AgCuNp₂O₈ (space group P1̄) by HSE06 => computed band gap 1.86 eV
YNi₄In₈ (space group I4/mmm) by r²SCAN (remark: metallic, and in good metals electrons carry most of the heat) => bulk/shear modulus ratio 2.25, P-wave velocity VP 4.28 km s⁻¹, transverse sound velocity 2.26 km s⁻¹, vm 2.53 km s⁻¹, ΘD 284 K, amorphous limit of the lattice thermal conductivity 0.70 W m⁻¹ K⁻¹
MnFe₃ (space group Pmm2) by r²SCAN => net spin moment 3.03 Bohr magnetons per atom
AlAmTeO₆ (space group P3̄1c) by r²SCAN shifted to the HSE06 gap => static index of refraction (electronic only) 1.85, ε∞ 3.41, real part of the complex refractive index at 589 nm 1.88, optical anisotropy Δn in the long-wavelength limit 0.006, optical anisotropy Δn (589 nm) 0.015, Abbe's number 31
Ba₂CdUS₅ (space group Cmc2₁) by r²SCAN+rVV10 => average Bader volume of Ba 26.2 Å³, average Bader volume of Cd 19.4 Å³, average Bader volume of U 19.9 Å³, average Bader volume of S 29.7 Å³
ScZr2NbO (space group P4/mmm) by r²SCAN => 3d orbital population per Sc atom (occupied states) 1.7, DOS-weighted average of E − EF over occupied Sc 3d states -1.91 eV, 4d orbital population per Zr atom (occupied states) 3.0, DOS-weighted average of E − EF over occupied Zr 4d states -1.68 eV, 4d orbital population per Nb atom (occupied states) 4.3, DOS-weighted average of E − EF over occupied Nb 4d states -1.27 eV
SbBO3 (space group P-1) by r²SCAN+SOC => electronic band gap at the r2SCAN+SOC level 3.19 eV
SrCaCuSi₃ (space group Fmmm) by r²SCAN => absolute value of eQV_zz/h at the calcium nucleus 0.233 MHz, highest nuclear quadrupole resonance frequency of calcium 0.050 MHz, EFG tensor eigenvalue Vzz for Cu 5.72 ×10²¹ V/m², asymmetry parameter η of the Cu EFG tensor 0.05, absolute value of eQV_zz/h at the copper nucleus 30.4 MHz, highest nuclear quadrupole resonance frequency of copper 15.2 MHz